Calculated properties

formula & space group & system & theory & remark & result \\
\hline
(110)-oriented ScPt2In surface & P4/mmm & film 21.9 angstroms in thickness & PBEsol & - & calculated bandgap energy 0.0 eV \\
(10-11)-oriented Zn2InSb2 surface & P-3m1 & film 13.4 angstroms in thickness & HSEsol & - & calculated bandgap energy 0.0 eV \\
PdCuZnAl & P4mm & - & r2SCAN & - & electronic density of states near the Fermi level (within about 0.4 eV) 0.257 states/eV per atom \\
Ir3Si & - & (101) film, about 11 Å thick, with Ru for the outermost Ir & PBEsol & - & calculated bandgap energy 0.0 eV \\
Na2GeS3 & P21/c & - & HSE06 & - & E_form -0.9 eV per atom \\
VWAs8 & C2 & - & PBEsol & - & volume 19 Å3/atom \\
RaCa2Sb2 & P-3m1 & - & HSE06 & - & unit-cell parameter a 5.222 Å; c 8.581 Å; crystal density 4.504 g/cm^3; mean nearest-neighbour distance 3.272 Å; shortest interatomic distance 3.155 Å \\
NbNiSi & Pnma & - & PBEsol & - & volume 13 Å3/atom \\
HgPbTe2 & P4/mmm & - & WC & doubtful & electronic density of states near the Fermi level (within about 0.4 eV) 0.499 states/eV per atom \\
PdAu & - & (100)-cut slab, ~9 Å thick ({0001} of the parent hexagonal lattice), outermost Au replaced by Hg & LDA & doubtful: the cells may differ in a second way, such as a distortion that only some of them made, so their differences needn't come from the stated change & work function 5.1 eV \\
Nb8Al & Fmmm & neutral Nb vacancy (next to 1 Al and 13 Nb), cell size N_atoms = 36 & r2SCAN & - & electronic density of states near the Fermi level (within about 0.4 eV) 1.030 states/eV per atom \\
TiNb5Ge2 & Amm2 & - & r2SCAN & - & volume 17 Å3/atom \\
(100)-oriented Na4InBr5 surface & I4/m & film 9.6 angstroms in thickness & sX-LDA & - & CBM depth below vacuum 2.2 eV \\
(100)-oriented Ir3Zn surface & I4/mmm & film 5.7 angstroms in thickness & r2SCAN & - & electronic density of states near the Fermi level (within about 0.2 eV) 1.011 states/eV per atom \\
MoCo3Si5 & I-4m2 & Ru dopant on a Co site (next to 8 Si), substitution level 1/12 & SevenNet-0 (machine-learned potential) & - & ΔE_sub 0.7 eV \\
Y3Pt12Sn & P4/mmm & neutral O at an interstitial site, cell size N_atoms = 32 & SOGGA11 & - & electronic density of states near the Fermi level (within about 0.4 eV) 0.551 states/eV per atom \\
NiRhF6 & R-3 & O dopant on a F site, 4.17% O doping & HSE06 & doubtful: the run may have ended in a false, metastable or unconverged electronic or spin state & calculated widest DOS gap near the Fermi level E_F 2.176 eV; calculated electronic gap between occupied and empty levels 2.176 eV \\
InGaAl4Sb6 & Pm & Tl dopant on an In site, substitution level 1/4 & r2SCAN & - & unit-cell parameter a 7.642 Å; b-axis lattice constant 4.406 Å; c 10.80 Å; average bond length at the dopant site (4 nearest neighbors) 2.834 Å; relative change in mean atomic volume 0.210 % \\
(110)-oriented Cd3HgO4 surface & Pmn2_1 & film 9.6 angstroms in thickness & r2SCAN & - & γ_surf 0.8 J/m² \\
(11-20)-oriented ZnBi2O6 surface & P-31m & film 10.9 angstroms in thickness & r2SCAN & - & CBM depth below vacuum 7.1 eV \\
Mn2FePtNi4 & Cmmm & - & HSE06 & - & electronic density of states near the Fermi level (within about 0.4 eV) 0.300 states/eV per atom; spin polarization ratio near the Fermi energy -30.13 %; largest on-site spin moment 4.035 μ_B \\
TlCl (thallous chloride) & Fm-3m & Mg dopant on a Tl site, substitution level 1/16 & r2SCAN & - & ΔE_sub -0.5 eV \\
(100)-oriented BaGaAlTe4 surface & P4/nbm & film 16.8 angstroms in thickness & PET-OMat-S (machine-learned potential) & - & γ_surf 0.1 J/m² \\
Ag2Zn5Al & I4/mmm & neutral Ag vacancy, 32-atom cell, from the pure elements & PET-OMAD-S (machine-learned potential) & - & formation energy E_f 0.6 eV \\
Sc3RuCo2Sn3 & P-62m & Bi dopant on a Sn site, substitution level 1/9 & r2SCAN & - & electronic density of states near the Fermi level (within about 0.4 eV) 0.560 states/eV per atom; spin polarization ratio near the Fermi energy -25.27 %; net spin magnetic moment per cell 3.534 μ_B; largest on-site spin moment 1.374 μ_B \\
ZrGaSe & P4/nmm & I dopant on a Se site, substitution level 1/8 & PBEsol & - & electronic density of states near the Fermi level (within about 0.4 eV) 0.432 states/eV per atom \\
Cd3ZnTe3Se & Cm & - & HSE06 & doubtful: it includes the strain energy of another functional's geometry & E_mix (ref. Cd3ZnTe4 and Cd3ZnSe4, both I-42m) 7.819 meV per atom \\
Nb6Al7 & R-3m & - & r2SCAN & - & unit-cell parameter a 5.167 Å; c 27.44 Å \\
BaSrCrO4 & P21/m & (010) surface, 8.7 Å film & HSE06 & - & CBM depth below vacuum 1.9 eV \\
MgCd3SeTe3 & Amm2 & neutral Se vacancy, 32-atom supercell, referenced to the pure elements & BEEF-vdW & doubtful: it includes the strain energy of another functional's geometry & formation energy E_f 2.3 eV \\
FeSi2 & P4/mmm & Mn substituting for Si, 1 in 16 & r2SCAN & - & unit-cell parameter a 2.681 Å; c 5.167 Å; average bond length at the dopant site (5 nearest neighbors) 2.480 Å; relative change in mean atomic volume 1.234 % \\
Ti2GeN & R-3m & neutral Ge vacancy, cell size N_atoms = 28 & r2SCAN & - & electronic density of states near the Fermi level (within about 0.4 eV) 0.608 states/eV per atom \\